Computed values

- RbCuZrSe2S (Cmcm, #63): r2SCAN mean Bader basin volume (Rb) 26.7 Å³, mean Bader basin volume (Cu) 13.3 Å³, mean Bader basin volume (Zr) 13.2 Å³, mean Bader basin volume (Se) 33.6 Å³, mean Bader basin volume (S) 25.6 Å³
- SrCoIO6 (P312, #149): r2SCAN mean Bader basin volume (Sr) 17.5 Å³, mean Bader basin volume (Co) 7.2 Å³, mean Bader basin volume (I) 8.7 Å³, mean Bader basin volume (O) 14.2 Å³